Simulation summary

| Formula | Symmetry | Theory | Mean density of states in a window of roughly ±0.2 eV centred on E_F [states/eV per atom] |
|---|---|---|---|
| Sn2TiSe5Te | P3m1 | DFT-LDA | 0.272 |